Calculated properties

Q: What does r2SCAN meta-GGA give for intermetallic Ru2Al3 [I4/mmm]?
A: The cell volume per atom is 13.5 Å³/atom.

Task: estimate the DFT (PBEsol) result for Ti3Si4C7 [R3m] (+2% biaxial strain in the (10-10) plane, other dimensions held) (remark: doubtful).
Answer: static dielectric constant 19.5

Task: estimate the DFT (PBEsol) result for Y2GeS [R-3m].
Answer: cell volume per atom 22.5 Å³/atom

Task: estimate the PET-MAD-S 1.6 (machine-learned potential) result for intermetallic MgAgInSn [P3m1].
Answer: formation enthalpy -0.01 eV per atom

Q: What does rev-vdW-DF2 give for Co2GaGe [Fm-3m]?
A: The lowest optical phonon frequency at Γ (imaginary shown as negative) is 180.3 cm⁻¹.

Q: What does PET-OMat-S (machine-learned potential) give for Pb4CGe3 [P-4m2] (remark: metallic, and in good metals electrons carry most of the heat; the lattice part leaves out scattering by electrons, so may be too high)?
A: The lowest optical phonon frequency at Γ (imaginary shown as negative) is 26.47 cm⁻¹, the Tr(κ_L)/3 at room temperature is 4.196 W/(m·K), the basal-plane (⊥ c) lattice thermal conductivity at room temperature is 4.324 W/(m·K), the lattice contribution to the c-axis thermal conductivity at room temperature is 3.939 W/(m·K) and the κ_l,avg (300 K, no isotope scattering) is 4.236 W/(m·K).

Task: estimate the r2SCAN meta-GGA result for AlGa2BP4 [Amm2] (ε_[010] = -1.5%, uniaxial).
Answer: maximum distance from Ga to its first-shell neighbors 2.386 Å and mean transverse normal strain 0.348 %

Task: estimate the rVV10 result for Mo4SnS3Se7 [P3m1].
Answer: lowest optical phonon frequency at Γ (imaginary shown as negative) 15.57 cm⁻¹

Q: What does DFT-LDA give for In4NAs3 [Amm2]?
A: The cell volume per atom is 24.1 Å³/atom.

Task: estimate the M06-SX result for magnesium thallium selenide (MgTl2Se4) [R-3m] (at the lattice parameters of MgIn2Se4).
Answer: theoretical minimum direct band gap 1.037 eV

Task: estimate the PET-MAD-S 1.6 (machine-learned potential) result for Sn2Ge3Si3 [Cmm2].
Answer: incompressibility 64 GPa

Task: estimate the DFT-LDA result for yttrium aluminum gallium selenide (Y6AlGaSe4) [C2/m] ((001)-plane biaxial strain: +1%).
Answer: density of states N(E) averaged over approximately E_F ± 0.4 eV 0.302 states/eV per atom